We ran HISS + transition-state theory with r2SCAN prefactors on oxygen vacancy occupied by one hydrogen atom in low-density amorphous InGaZnO₄ (ρ = 5.24 g/cm³) (averaged over sites) (remark: a learned potential made the glass; not checked against measurements) and found that its base-10 logarithm of the transition-state-theory rate (per second) for metal-bound H to hydroxyl conversion over the lowest barrier, q = +1, 100 °C is -6.2, its base-10 logarithm of the transition-state-theory rate (per second) for metal-bound H to hydroxyl conversion over the lowest barrier, q = +1, 250 °C is -0.7 and its base-10 logarithm of the transition-state-theory rate (per second) for metal-bound H to hydroxyl conversion over the lowest barrier, q = +1, 400 °C is 2.5.